Simulation summary

formula & system & theory & remark & result \\
\hline
α-cristobalite SiO$_{2}$(101) terminated by 4.9 non-geminal single silanol groups per nm² & reaction O-Fe(C5H5)* + H2S → O-Fe(SH)* + CpH (co-reactant's ligand exchange; following O-H* + FeCp2 → O-Fe(C5H5)* + CpH; the grafted Fe is bonded to one O and one OH of the surface), cell cross-section 1.63 nm² parallel to the surface & RPBE//r2SCAN+rVV10 & r2SCAN+rVV10 missed its lab check on barriers & activation energy from the adsorbed state 0.41 eV; transition-state energy relative to the separated reactants 0.42 eV; reverse barrier height with respect to the products in their adsorbed state 0.71 eV; overall energy barrier including desorption (largest rise from any state to a later one) 0.42 eV \\
hydroxylated α-Al$_{2}$O$_{3}$(0001), with 15.3 bridging OH per nm² & reaction O-H* + NbF5 → O-NbF4* + HF (first ligand exchange), calculated in a cell of 1.37 square nanometers & rev-vdW-DF2//r2SCAN+rVV10 & r2SCAN+rVV10 missed its lab check on barriers; other bonds change too & activation energy from the adsorbed state 0.79 eV \\
clean Cu(100) & reaction Ti(NMe2)4 → Ti(NMe2)3* + NMe2* (dissociative adsorption), cell cross-section 1.01 nm² parallel to the surface & r2SCAN+rVV10 & this method missed its lab check on barriers; crowded by its periodic images & activation energy from the adsorbed state 0.53 eV; transition-state energy relative to the separated reactants -1.31 eV; reverse activation barrier E$_{a}$(rev) 0.06 eV; overall kinetic barrier (largest cumulative energy climb between any state and a later one) 0.53 eV \\
Si(001)-(2×1):H with rebonded SB steps & reaction SiH3(g) + H* → SiH4(g) (abstraction by a radical) at a surface Si atom that is rebonded to a step, cell cross-section 4.73 nm² parallel to the surface & HSE06-D3(BJ)//r2SCAN+rVV10 & r2SCAN+rVV10 missed its lab check on barriers; a barrierless path may exist; the surface has already gained unpaired spins & activation energy from the adsorbed state 0.60 eV \\
Si0.5Ge0.5(100)-(2×1), with one H on each dimer atom & etch step (*Ge)2(*GeH)SiF + HF(g) + H2O(g) → (*Ge)(*GeH)SiF2 + *GeH + H2O(g) (HF breaking the Si-Ge back bond, with H2O as the proton's relay), at the Si that starts bonded to F at 1.61, Ge at 2.38, Ge at 2.39 and Ge at 2.45 Å, whose 2.39 Å bond breaks, 1.22 nm² cell & HSE06-D3(BJ)//r2SCAN+rVV10 with a ωB97M-V cluster correction & r2SCAN+rVV10 missed its lab check on barriers; a higher saddle may lie on the way; one random arrangement of the alloy; the saddle covers only a later part of the step & activation energy from the adsorbed state 1.14 eV; transition-state energy relative to the separated reactants 0.33 eV \\
Ge(100)-(2×1), with one SH and one H on each dimer, and every SH on the same side of the row & etch step (*Ge)2(*GeH)Ge(SH) + HBr(g) → (*Ge)2GeBr(SH) + *GeH2 (HBr breaking the Ge-Ge dimer bond), at a site where one Ge atom starts bonded to S at 2.26, Ge at 2.45, Ge at 2.46, Ge at 2.50 Å, 1.28 nm² cell & RPBE//r2SCAN+rVV10 & r2SCAN+rVV10 missed its lab check on barriers; a lower path may exist & activation energy from the adsorbed state 1.45 eV; transition-state energy relative to the separated reactants 1.45 eV; barrier height for the reverse reaction 0.74 eV \\
amorphous InGaZnO$_{4}$ surface with 6.9 OH groups per square nanometer & reaction O-H* + GaEt3 → O-GaEt2* + C2H6 (first ligand exchange), calculated in a cell of 1.16 square nanometers & RPBE//r2SCAN+rVV10 & r2SCAN+rVV10 missed its lab check on barriers; one patch of a glass that a learned potential made & activation energy from the adsorbed state 0.48 eV; transition-state energy relative to the separated reactants 0.63 eV; back-reaction barrier from the surface-bound products 1.60 eV; overall energy barrier including desorption (largest rise from any state to a subsequent one) 0.63 eV \\
GaAs(110) surface without adsorbates & reaction PH3(g) → PH2* + H* (dissociative adsorption; PH2 goes to the Ga atom and H to the Bi atom) at two bonded surface atoms (bare Ga and bare Bi), cell cross-section 1.35 nm² parallel to the surface & rev-vdW-DF2//r2SCAN+rVV10 & r2SCAN+rVV10 missed its lab check on barriers; a higher saddle may lie on the way & activation energy from the adsorbed state 1.49 eV; transition-state energy relative to the separated reactants 0.86 eV; reverse activation barrier E$_{a}$(rev) 0.67 eV \\